DFT results

## BaLa2PdO5 in P4/mbm, Se_O (6-fold site), on 1 of 20 sublattice sites
HSE06 results
calculated widest gap near the Fermi level: 3.648 eV
calculated gap between filled and empty levels: 3.648 eV

## LiTl2GaF6 in P-3m1, Vac_Tl^{0}, 30-site supercell
HSE06 results
calculated widest gap near the Fermi level: 3.959 eV
calculated gap between filled and empty levels: 1.600 eV
net spin moment of the cell: 1 μB
largest spin moment on one atom: 0.335 μB

## Ag2Te3Mo3O16 in C2
r²SCANh results
calculated widest gap near the Fermi level: 2.979 eV
calculated gap between filled and empty levels: 2.979 eV
observed: band gap = 2.85 eV

## MgCdZnO3 in P2/m
mTASK results
calculated widest gap near the Fermi level: 1.890 eV
calculated gap between filled and empty levels: 1.890 eV

## PbBi3Fe3TiO12 in P1, neutral O vacancy (site 11 of 12), 40-atom cell
r²SCAN+rVV10 results
remark: not the ground state; doubtful
calculated widest gap near the Fermi level: 0.412 eV

## BaOsTeO6 in P312
HSE03 results
remark: doubtful
calculated widest gap near the Fermi level: 1.158 eV

## InGaAlP3 in P21, neutral Ga vacancy, 24-atom cell
r²SCAN results
calculated widest gap near the Fermi level: 1.531 eV
calculated gap between filled and empty levels: 0.000 eV

## NaYP2O7 in P21, Li substituting for Na, 1 in 4
HSE06 results
remark: doubtful: the cell isn't fully relaxed
calculated widest gap near the Fermi level: 6.998 eV
calculated gap between filled and empty levels: 6.998 eV

## YP5 in P21/m, Sr_Y, on 1 of 6 sublattice sites
r²SCAN+SOC results
calculated widest gap near the Fermi level: 0.229 eV
calculated gap between filled and empty levels: 0.000 eV

## HNiOCl in Cm, Au_Ni, on 1 of 9 sublattice sites
r²SCAN results
calculated widest gap near the Fermi level: 1.071 eV
calculated gap between filled and empty levels: 0.825 eV

## HBiSe2O6, Vac_O^{0} (site 4 of 6) in a sheet, 30-site supercell
HSE06 results
calculated widest gap near the Fermi level: 3.495 eV
calculated gap between filled and empty levels: 3.495 eV

## stannite Cu2HgSnTe4, vanadium-for-copper substitution, on 1 of 8 sublattice sites
B3LYP results
remark: doubtful: the moment doesn't fit the electron count, so bands are partly filled on this k-mesh
calculated widest gap near the Fermi level: 0.223 eV
calculated gap between filled and empty levels: 0.000 eV
net spin moment of the cell: 3.25 μB
largest spin moment on one atom: 2.711 μB